{"compound": "Ga4P4Se3S13", "space_group": "P1", "method": "r²SCAN+rVV10", "electron effective mass for density of states calculations [m0]": 1.30, "m*e along the lightest axis [m0]": 0.75, "m*e along the heaviest axis [m0]": 3.89, "splitting between the lowest and next conduction bands at the conduction band minimum [eV]": 0.42, "DOS effective mass md* for holes [m0]": 2.43, "smallest principal effective mass of holes [m0]": 0.88}
{"compound": "BaBeS2", "space_group": "I-4m2", "method": "HSE06", "calculated bandgap energy [eV]": 2.3}